Heusler InPt2Sc / r²SCAN / lattice constant a 6.547 Å / density 13.02 g/cm³ / mean distance to the nearest neighbour 2.835 Å / shortest distance between two atoms 2.835 Å
cubic In2SrO4 (Fd-3m), S_O, 1 out of 16 / r²SCAN / lattice constant a 9.522 Å / mean distance from the doped site to its 4 nearest neighbours 2.635 Å / change in volume per atom 1.630 %
trigonal IrScY (P31m), Zr_Y, 1 out of 9 / r²SCAN / lattice constant a 7.097 Å / lattice constant c 4.459 Å / mean distance from the doped site to its 15 nearest neighbours 3.279 Å / change in volume per atom -0.849 %
orthorhombic AlGa2InP4 (Pmm2), Pb_In, 1 out of 4 / r²SCAN / lattice constant a 3.938 Å / lattice constant b 3.945 Å / lattice constant c 11.28 Å / mean distance from the doped site to its 4 nearest neighbours 2.672 Å / change in volume per atom 1.310 %